Computed values

Formula; Space group; System; Theory; Result
MgCd2SSe2; Imm2; (100) surface, 12.6 Å film; HSE06; E_vac − E_VBM 6.55 eV
Ni2Y2Se(10-11) slab; R-3m; 13.4 Å film; BEEF-vdW; net magnetic moment μ 0.02 μ_B/atom
Mg3SiO; Imma; -; r²SCAN; ΔE_f -1.14 eV per atom
Zr5HfP6; C2/m; Ta(Zr) (site 3 of 3), 1 in 15; HISS; DOS within ~0.4 eV of E_F 0.406 states/eV per atom